According to r²SCAN+rVV10, a polar o-phase (Pca21) Hf$_{0.5}$Zr$_{0.5}$O$_2$ (111) film with 8 layers of metal ions and vacuum on both sides (polar axis c, Hf and Zr in alternate planes, in-plane lattice relaxed, with areas as cut, bare) (remark: not checked against measurements) has a vertical distance from cation layer 7 to cation layer 8, counted from the surface with positive bound charge of 2.970 Å. At the r²SCAN+rVV10 level, a polar o-phase (Pca21) HfO$_2$ (011) film with 8 layers of metal ions and vacuum on both sides (polarization along c, NH substituted for O on both surfaces, 3 per surface per 37 Å² cell) (remark: not checked against measurements) shows a vertical distance from cation layer 7 to cation layer 8, counted from the surface with positive bound charge of 1.580 Å. At the r²SCAN+rVV10 level, a free-standing (101) film of 16 cation layers cut from polar orthorhombic (Pca21) ZrO2 (polar axis c, bare, faces named by its polarization as cut) (remark: not checked against measurements; the film left that phase as it relaxed, and what it became depends on the search) shows a vertical distance from cation layer 7 to cation layer 8, counted from the surface with positive bound charge of 1.815 Å, a vertical distance from cation layer 8 to cation layer 9, counted from the surface with positive bound charge of 1.815 Å, a vertical distance from cation layer 9 to cation layer 10, counted from the surface with positive bound charge of 1.815 Å, a vertical distance from cation layer 10 to cation layer 11, counted from the surface with positive bound charge of 1.816 Å, a vertical distance from cation layer 11 to cation layer 12, counted from the surface with positive bound charge of 1.809 Å and a vertical distance from cation layer 12 to cation layer 13, counted from the surface with positive bound charge of 1.838 Å.